Simulation summary

| formula | space group | system | theory | remark | result |
|---|---|---|---|---|---|
| Ca4Ni3Bi8 | P-4m2, tetragonal | neutral Bi vacancy (site 1 of 4), supercell of 30 atoms | r²SCAN | doubtful: the cells may differ in a second way, such as a distortion that only some of them made, so their differences needn't come from the stated change | density of states within about 0.4 eV of the Fermi level 0.547 states/eV per atom |
| TaSnPtS6 | Cm, monoclinic | sheet, 1L nanosheet | rVV10 | - | cleavage energy 0.40 J/m² |
| Bi2Te2O7 | C2/m, monoclinic | - | r²SCAN | - | volume 16.7 Å³ per atom |
| BaRu2As2 | - | (101) film, about 8 Å thick (on the ordered crystal's own axes) | r²SCAN | - | work function 4.19 eV |
| Ca3SiO | Imma | S substituting for Si, 1 in 6 | optPBE-vdW | - | substitution energy -0.75 eV |
| InGa3N4 | Pmm2 | P substituting for N (next to 2 Ga and 2 In), 1 in 16 | r2SCAN+D4 | - | substitution energy 1.87 eV |
| SrP2 (001) surface | P21/c, monoclinic | 11.9 Å slab | PBEsol | doubtful: the cells may differ in a second way, such as a distortion that only some of them made, so their differences needn't come from the stated change | work function 3.85 eV |
| KIBr6 | P-1, triclinic | - | HSE06 | - | calculated widest gap near the Fermi level 2.733 eV; calculated gap between filled and empty levels 2.733 eV |